[r2SCAN+rVV10] aniline adsorbed on fluorinated hexagonal La2O3(0001), with 15.0 F per nm², coverage 0.83 per nm², intact (remark: one of several forms of this termination; the surface is metastable, as it has a lower form): minimum N-La distance between adsorbate N and surface La = 2.77 Å, largest Δd(C-N) on adsorption = 0.027 Å